{"formula": "the product complex of the gas-phase ligand exchange Ga(CH3)3 + TiCl4 → Ga(CH3)2Cl + Ti(CH3)Cl3", "case": "singlet", "xc": "ωB97X-D3(BJ)", "distance between the Ga and C atoms whose bond is broken in the reaction [Å]": 4.32, "Ga-C Mayer bond order (bond broken by the reaction)": 0.00, "distance between the Ti and Cl atoms whose bond is broken in the reaction [Å]": 2.48, "Ti-Cl Mayer bond order (bond broken by the reaction)": 0.61, "gallium–chlorine distance for the bond that the reaction forms [Å]": 2.34, "Ga–Cl Mayer BO (bond made in the reaction)": 0.52}
{"formula": "amorphous InGaZnO4 generated with a cooling rate of 270 K/ps", "case": "O atom (bonded to 1 In and 2 Ga at 1.84 to 2.24 Å), pristine structure from quench run 3", "xc": "LAK on r2SCAN geometries", "remark": "such values missed their lab check; a learned potential made the glass", "NQCC C_Q for ¹⁷O [MHz]": 3.74}
{"formula": "Sc2Rh5GaB2", "sg": "P4/mbm, tetragonal", "case": "relaxed using the r2SCAN functional", "xc": "LAK + Boltzmann transport with a constant mean free path", "remark": "not checked against measurements", "[ρ(B) − ρ(0)]/ρ(0) (orbital, B ⊥ J, mean of three axes, Bλ = 100 T nm) [%]": 2.9, "[ρ(B) − ρ(0)]/ρ(0) (orbital, B ⊥ J, mean of three axes, Bλ = 1000 T nm) [%]": 74, "longitudinal orbital MR (three-axis average, field × mean free path = 100 T nm) [%]": 1.6, "longitudinal orbital MR (three-axis average, field × mean free path = 1000 T nm) [%]": 37}
{"formula": "zincblende GaN with 2.08% of the cations replaced by Zn and 2.08% of the anions by O", "case": "zero pressure, one Ga47ZnN47O SQS", "xc": "HSE06 on r2SCAN+rVV10 geometries", "remark": "not checked against measurements", "energy relative to the wurtzite phase [meV per formula unit]": 19.1}
{"formula": "dimerized Si0.5Ge0.5(100) with OH at the Si end and H at the Ge end of each dimer, on alternating sides of the row", "case": "etch step (*Ge)(*GeH)(*Si)Si(OH) + HBr(g) → (*GeH)(*Si)SiBr(OH) + *GeH (HBr breaking the Si-Ge back bond), reactant geometry at Si: r(Si–O) = 1.66, r(Si–Si) = 2.36, r(Si–Ge) = 2.39 and 2.47 Å, scissile bond 2.39 Å, A_cell = 1.22 nm²", "xc": "r2SCAN+rVV10", "remark": "one random arrangement of the alloy", "ZPE correction to the reactant adsorption energy [eV]": 0.05}
{"formula": "OH-terminated amorphous SiO2 (4.1 OH nm⁻²)", "case": "isopropoxodimethylaluminium adsorbed on a full inhibitor layer of acetic acid (bound by AcOH + OH* → C2H3O2* + H2O; 3.4 per nm²), 1.45 nm² periodic slab, gas held at 10 Pa", "xc": "transition-state theory on r2SCAN+rVV10", "remark": "not checked against measurements; one patch of a glass that a learned potential made; the slab has a lower form; with estimated vibrations", "base-10 logarithm of the equilibrium fractional coverage of the intact adsorbate at 250 °C, without reactions": -3.0}
{"formula": "isolated Ir adatom on 1 ML pseudomorphic Ru/Ir(111)", "xc": "r2SCAN+rVV10", "remark": "the added element's arrangement is assumed", "distance to the closest Ru atom at the transition state for the easiest surface hop [Å]": 2.35, "Δz from the clean surface's topmost atom, at the saddle point of the hop with the lowest activation energy [Å]": 1.82, "Bader partial charge at the lowest-barrier hop's transition state [e]": -0.32, "absolute value of the Hirshfeld-projected spin moment on the adatom, easiest-hop TS [μB]": 0.92}
{"formula": "third transition state in the aqueous cleavage of the Si-O bond of Si(OSi(OH)3)(OH)2-OSi(OH)3 (a cluster model of SiO2) by HF with H3O⁺", "case": "3 further explicit waters, etchant at 1 mol/L, its parts already together, associative path; at this point: H transfer", "xc": "ωB97M-V/SMD//B3LYP-D4", "Wiberg index of the scissile Si–O bond to the leaving group": 0.41, "IAO partial charge of the central Si [e]": 1.94, "partial charge on the leaving oxygen from intrinsic atomic orbital analysis [e]": -0.93}
{"formula": "interstitial C at the Σ3 (111)[1-10] symmetric tilt grain boundary in CsCl-type NiAl", "case": "7.04 solute atoms per nm²", "xc": "r2SCAN + Landauer transport", "remark": "this method missed its lab check on pure metals' clean boundaries; may not be converged", "solute-induced increase in specific grain boundary resistance [fΩ m²]": 0.356, "area-normalized resistance [fΩ m²]": 1.06, "mean electron reflectivity [%]": 53.3, "Landauer G/A [×10¹⁵ S/m²]": 0.5044}
{"formula": "nitrogen incorporated in place of oxygen in an amorphous In-Zn-O network (In-to-Zn ratio of 1 to 3)", "case": "O site, pre-defect bonds 1.92/2.15 Å to Zn and 2.17/2.43 Å to In, EF = EC, vs. ½N2 and ½O2", "xc": "HSE06 (relaxed in HSE06)", "remark": "a learned potential made the glass; not checked against measurements, and a related check on crystals missed; one site in one model; includes a lasting rearrangement of the glass", "formation energy of the defect in the 0 charge state [eV]": 4.87, "formation energy of the defect in the -1 charge state [eV]": 3.88}
{"formula": "pristine C54 TiSi2(001)", "case": "C atom (bonded to 3 H and Al, and to Ti of the surface; one of 2 alike) of intact adsorbed AlMe2(OiPr), adsorbed at an areal density of 0.64/nm²", "xc": "PBEsol ΔSCF on r2SCAN+rVV10 geometries", "remark": "its lab check passed, but had no case like this; the thin slab distorts; the surface is metastable, as it has a lower form; a bond of the surface opens", "C 1s core-level binding energy (CLBE, Fermi-level reference, aligned to one measured peak) [eV]": 284.12}
{"formula": "MgAu2Ga", "sg": "P63/mmc, hexagonal", "xc": "r²SCAN", "remark": "not checked against measurements", "(ħω_p,a)² [eV²]": 54.5, "ħ²ω_p² (Drude, E ∥ c) [eV²]": 18.6}
{"formula": "free-standing (111) slab of polar orthorhombic (Pca21) ZrO2 with 5 cation layers", "case": "[001] polar axis, added O coverage of 4 per 46 Å² on each face, bound as peroxide", "xc": "r2SCAN on r2SCAN+rVV10 geometries", "remark": "not checked against measurements", "bulk energy of the parent phase with respect to monoclinic P21/c bulk [meV per cation]": 50.0, "vacuum level step across the film (positive-polarization side minus negative-polarization side) [eV]": -1.22}
{"formula": "gaseous CuFCl", "case": "name: chlorofluorocopper", "xc": "r2SCAN-D4//ωB97X-D3(BJ)", "remark": "an electronic state is unsure", "ionisation energy (vertical) [eV]": 11.28}
{"formula": "H2O_ads + O_ads → 2 OH_ads on the (111) surface of nickel", "xc": "harmonic transition-state theory on r2SCAN+rVV10//rev-vdW-DF2", "remark": "the same calculation in rev-vdW-DF2 missed its lab check on barriers; a lower minimum lies just before the saddle", "base-10 logarithm of the per-site forward rate constant in s⁻¹ at 200 °C and unit coverages": 11.0, "base-10 logarithm of the per-site forward rate constant in s⁻¹ at 300 °C and unit coverages": 11.1, "base-10 logarithm of the per-site forward rate constant in s⁻¹ at 400 °C and unit coverages": 11.2}
{"formula": "gaseous InMe2(NMe3)⁺", "case": "singlet, cation of: dimethyl(trimethylamine)indium", "xc": "ωB97X-D3(BJ)", "Hirshfeld charge q(In) [e]": 0.72, "Hirshfeld partial charge on each Me ligand [e]": -0.07, "Hirshfeld charge on the trimethylamine ligand [e]": 0.41}
{"formula": "(01-12) surface of InF3", "case": "reaction In(HCOO)* + 2 F* → In vacancy + InF2(HCOO)(g) at a top In atom (originally bonded to 6 F), surface unit cell of 1.17 nm²", "xc": "ωB97M-V//r2SCAN+rVV10", "remark": "not checked against measurements", "desorption energy of the etching product [eV]": 4.92}
{"formula": "polar orthorhombic HfO2 (space group Pca2₁)", "case": "(001)-oriented film, +1% biaxial strain", "xc": "r2SCAN+rVV10", "average Bader charge of Hf [e]": 2.74, "average Bader charge of O [e]": -1.37}
{"formula": "Si vacancy near the SiO2/Si0.75Ge0.25(001) interface (Si0.75Ge0.25 strained to Si)", "case": "depth in Si0.75Ge0.25 = 3.3 Å relative to interface 2, first-shell neighbours 1×Ge, 3×Si", "xc": "HISS", "remark": "one site in one model; the defect moves or rebonds away from this site; a nearby site is lower; a lower state of another sort isn't counted; not converged with the cell's size; the same calculation in HSE06 missed its lab check", "(+2/0) charge transition level above the VBM of Si0.75Ge0.25 [eV]": 0.00}
{"formula": "(001)-oriented ferroelectric PbTiO3 film (P4mm) sandwiched between short-circuited ruthenium-terminated RuAl(001) electrodes", "case": "17-cation-layer film, PbO termination, CsCl-structured RuAl strained to the film lattice, abrupt monodomain model, polarization pointing from the first layer to the last", "xc": "r2SCAN+rVV10", "remark": "not checked against measurements; the electrode is strained by up to 8.0%", "out-of-plane polar cation–anion displacement δz in cation plane 1 [Å]": 0.49, "out-of-plane polar cation–anion displacement δz in cation plane 2 [Å]": 0.35, "out-of-plane polar cation–anion displacement δz in cation plane 3 [Å]": 0.50, "out-of-plane polar cation–anion displacement δz in cation plane 4 [Å]": 0.36, "out-of-plane polar cation–anion displacement δz in cation plane 5 [Å]": 0.50, "out-of-plane polar cation–anion displacement δz in cation plane 6 [Å]": 0.36}
{"formula": "2H-MoS2", "sg": "P63/mmc", "case": "Gd on Mo's site", "xc": "HSE", "remark": "not checked against measurements", "highest stable defect charge state [e]": 0.00, "lowest thermodynamically stable charge state [e]": -2}
{"formula": "bare (0001) surface of α-Al2O3", "case": "surface Al atom (bonded to 3 O, and to Cl of the adsorbate; 0.4 Å above the adsorbate-free surface's top heavy atom) beside reacted Si2Cl6 (split into Cl5Si2 (on Al and O) and Cl (on Al)), adsorbed at an areal density of 0.73/nm²", "xc": "PBEsol ΔSCF on r2SCAN+rVV10 geometries", "remark": "its lab check passed, but had no case like this; other products may be lower", "EB(Al 2p3/2) − EB(substrate Al 2p3/2) [eV]": 0.66}
{"formula": "ruthenium monoaluminide (RuAl)", "sg": "Pm-3m, cubic", "case": "(5 0 1) slab, unreconstructed, vicinal to Al-ended (100), second lowest-energy edge termination in PBEsol at midway chemical potentials, whose least coordinated atom is Al with 8 neighbours, with 0.5 fewer Al atoms per period than the crystal and its terraces would have", "xc": "RPBE on rescaled PBEsol geometries", "remark": "not checked against measurements", "surface energy (chemical potentials midway between the pure elements' limits) [J m⁻²]": 1.45}
{"formula": "aqueous-phase Zr–O bond scission by HF + H3O⁺ in the ZrO2 model cluster Zr(OH)2F-OZr(OH)3", "case": "3 extra explicit H2O, [preassociated etchant] = 1 M, via initial coordination of the entering group to the metal", "xc": "r2SCAN-D4/SMD//B3LYP-D4", "remark": "this method missed its lab check; the metal has fewer neighbors than in many solids, so may react far more easily than its film; the metal may hold too few waters; ωB97M-V's barriers on metals are below measured ones; forms with a further bridge, which can be much lower, were left out", "Gibbs energy of activation at 25 °C taken as the largest increase from the reactants or any preceding minimum [kJ/mol]": 52.9, "decadic logarithm of the Eyring–Polanyi rate per bond in s⁻¹ at 25 °C with the pre-formed etchant complex at 1 mol dm⁻³": 3.5}